Calculated properties

formula	symmetry	case	method	result
Co$_2$PtNi$_8$	No. 12	-	GGA-PBEsol	density of states within about 0.4 eV of the Fermi level 1.294 states/eV per atom; spin polarisation near the Fermi level -59.94 %; largest spin moment on one atom 1.778 μB
HfTaNb$_6$	No. 38	-	GGA-PBEsol	density of states within about 0.4 eV of the Fermi level 1.378 states/eV per atom
Ca$_3$CrN$_3$	No. 63	V$_{\mathrm{Ca}}^{×}$ (site 1 of 2), 28-atom cell	HSE	density of states within about 0.4 eV of the Fermi level 0.003 states/eV per atom; net spin moment of the cell 2 μB
MgSn$_4$Se$_5$	No. 12	Bi$_{\mathrm{Sn}}$ (site 2 of 2), 1 in 12	GGA-PBEsol	density of states within about 0.4 eV of the Fermi level 0.189 states/eV per atom
Zr$_3$TiWSi$_3$	No. 188	-	mBEEF	density of states within about 0.4 eV of the Fermi level 0.568 states/eV per atom
TaIr5Al4	P4/mmm	-	optB86b-vdW	density of states within about 0.4 eV of the Fermi level 0.214 states/eV per atom
IrRhZnSi	No. 216	-	GGA-PBEsol	density of states within about 0.4 eV of the Fermi level 0.459 states/eV per atom
MgTiNi	No. 129	-	SCAN+rVV10	density of states within about 0.4 eV of the Fermi level 0.803 states/eV per atom
Cr$_3$Ge	No. 223	Si$_{\mathrm{Ge}}$, 1 in 8	HSE	density of states within about 0.4 eV of the Fermi level 0.528 states/eV per atom
PdCuZn$_2$	No. 123	Cu$_{\mathrm{Zn}}^{×}$, 32-atom cell	DFT-LDA	density of states within about 0.4 eV of the Fermi level 0.336 states/eV per atom
NbSnTe3Se	Pm	-	r2SCAN+rVV10	density of states within about 0.4 eV of the Fermi level 0.387 states/eV per atom
Lu$_4$B$_3$C$_4$	No. 10	-	rVV10	density of states within about 0.4 eV of the Fermi level 0.221 states/eV per atom